compound; space group; theory; result
CuZnSrGe2; I-4m2; PET-OMAD-S (machine-learned potential); "G_Hill 34.74 GPa; E_VRH 89.19 GPa; elastic stiffness coefficient c11 127.3 GPa; elastic stiffness coefficient c12 27.68 GPa; elastic stiffness coefficient c13 47.08 GPa; elastic stiffness coefficient c33 120.4 GPa"
Al3YSc2N6; P3m1; GGA-PBEsol; "G_Hill 143.0 GPa; E_VRH 352.1 GPa; elastic stiffness coefficient c11 419.1 GPa; elastic stiffness coefficient c12 131.5 GPa; elastic stiffness coefficient c13 93.64 GPa"